In₂ZrBr₆ [No. 128]
functional: r²SCAN+rVV10
E above hull: 6 meV atom⁻¹
energy of cohesion: 3.48 eV/atom
density: 4.70 g cm⁻³

BaB₂Se₄ [No. 9]
functional: r²SCAN+rVV10
E above hull: 0.0 meV atom⁻¹
energy of cohesion: 4.53 eV/atom
density: 4.67 g cm⁻³